Computed values

bare TiSi₂ (001) substrate (C54 phase), Mo atom (in Cl3Mo; bonded to 3 Cl, and to 2 Si and 2 Ti of the surface) of reacted MoCl5 (split into Cl3Mo (on Si and Ti) and 2 × Cl (on Ti)), coverage 0.64 per nm² | r²SCAN ΔSCF on r²SCAN+rVV10 geometries (remark: not checked against measurements; the thin slab distorts; the surface is metastable, as it has a lower form; may be in another magnetic state; other products may be lower; about the mean of a spin-split line; less sure for a transition metal in a compound) | vacuum-referenced Mo 3d5/2 binding-energy shift from Mo bonded to 6 C in gas-phase molybdenum hexacarbonyl (using the adsorbate-free surface's work function): -3.51 eV | initial-state part of the Mo 3d5/2 shift (relative to Mo bonded to 6 C in gaseous hexacarbonylmolybdenum, after adding the adsorbate-free surface's work function): -0.14 eV | final-state (screening) part of the Mo 3d5/2 shift (relative to Mo bonded to 6 C in gaseous hexacarbonylmolybdenum, after adding the adsorbate-free surface's work function): -3.37 eV